DFT results

BiPdSe (P213, no. 198), (100) slab; the study of adsorption in BEEF-vdW (on RPBE's structures); σ_BEEF-vdW(ΔE_ads(O)) 0.21 eV; Bayesian error estimate for the CO adsorption energy (BEEF-vdW) 0.12 eV; BEEF-vdW ensemble uncertainty in the adsorption energy difference between O and CO 0.19 eV
Ta4N5 (I4/m, no. 87), (001) slab; the study of adsorption in BEEF-vdW (on RPBE's structures); σ_BEEF-vdW(ΔE_ads(O)) 0.31 eV
MnPtZn2 (Pmmn, no. 59), (001) slab; the study of adsorption in BEEF-vdW (on RPBE's structures); σ_BEEF-vdW(ΔE_ads(O)) 0.27 eV; σ_BEEF-vdW(ΔE_ads(N)) 0.26 eV; BEEF-vdW ensemble uncertainty in the adsorption energy difference between N and O 0.16 eV
Mn2Fe3Al4 (P-3m1), (10-13) surface; the study of adsorption in BEEF-vdW (on RPBE's structures); σ_BEEF-vdW(ΔE_ads(O)) 0.42 eV
Mn2RhGe3 (Cmmm, no. 65), (001) slab; the study of adsorption in BEEF-vdW (on RPBE's structures); σ_BEEF-vdW(ΔE_ads(O)) 0.20 eV
Mg4Rh3Ag (R-3m), (0001) surface; the study of adsorption in BEEF-vdW (on RPBE's structures); σ_BEEF-vdW(ΔE_ads(O)) 0.36 eV; Bayesian error estimate for the OOH adsorption energy (BEEF-vdW) 0.33 eV; BEEF-vdW ensemble uncertainty in the adsorption energy difference between O and OOH 0.19 eV
Ag5Cd8 (I-43m, no. 217), (110) slab; the study of adsorption in BEEF-vdW (on RPBE's structures); σ_BEEF-vdW(ΔE_ads(O)) 0.36 eV; Bayesian error estimate for the OOH adsorption energy (BEEF-vdW) 0.35 eV; BEEF-vdW ensemble uncertainty in the adsorption energy difference between O and OOH 0.20 eV
rock-salt ScN (Fm-3m, no. 225), (100) slab; the study of adsorption in BEEF-vdW (on RPBE's structures); σ_BEEF-vdW(ΔE_ads(O)) 0.14 eV
Ti4CN3 (R-3m, no. 166), (01-18) slab; the study of adsorption in BEEF-vdW (on RPBE's structures); σ_BEEF-vdW(ΔE_ads(O)) 0.40 eV
Dy2Pt9Ge3 (C2/c, no. 15), (100) slab; the study of adsorption in BEEF-vdW (on RPBE's structures); σ_BEEF-vdW(ΔE_ads(O)) 0.24 eV; Bayesian error estimate for the CO adsorption energy (BEEF-vdW) 0.15 eV; BEEF-vdW ensemble uncertainty in the adsorption energy difference between O and CO 0.33 eV
AlTi4N3 (P63/mmc, no. 194), (10-10) slab; the study of adsorption in BEEF-vdW (on RPBE's structures); σ_BEEF-vdW(ΔE_ads(O)) 0.37 eV
PrPt3B (P4mm, no. 99), (111) slab; the study of adsorption in BEEF-vdW (on RPBE's structures); σ_BEEF-vdW(ΔE_ads(O)) 0.21 eV; Bayesian error estimate for the OOH adsorption energy (BEEF-vdW) 0.48 eV; BEEF-vdW ensemble uncertainty in the adsorption energy difference between O and OOH 0.38 eV
FeCoP (Pnma, no. 62), (210) slab; the study of adsorption in BEEF-vdW (on RPBE's structures); σ_BEEF-vdW(ΔE_ads(O)) 0.28 eV
Ta3Se4 (P63/m, no. 176), (10-10) slab; the study of adsorption in BEEF-vdW (on RPBE's structures); σ_BEEF-vdW(ΔE_ads(O)) 0.21 eV; Bayesian error estimate for the OOH adsorption energy (BEEF-vdW) 0.29 eV; BEEF-vdW ensemble uncertainty in the adsorption energy difference between O and OOH 0.14 eV
Sr2Cu3O5 (Cmmm, no. 65), (111) slab; the study of adsorption in BEEF-vdW (on RPBE's structures); σ_BEEF-vdW(ΔE_ads(O)) 0.27 eV; Bayesian error estimate for the OH adsorption energy (BEEF-vdW) 0.38 eV; BEEF-vdW ensemble uncertainty in the adsorption energy difference between O and OH 0.28 eV